Calculated properties

With r²SCAN, we obtain for C_i near the SiO2/4H-SiC(11-20) interface (0.9 Å into the amorphous SiO2 from interface 1, bonded to 1 C + 1 O at charge +2, bonded to 1 O at charge -2) (remark: one site in one model; a metastable level in HSE06; includes a wider rearrangement of the stack; the defect moves or rebonds away from this site; not converged with the cell's size; its depth differs with its charge; the same calculation in HSE06 missed its lab check) an ε(-1/-2) − E_VBM, 4H-SiC of 2.24 eV.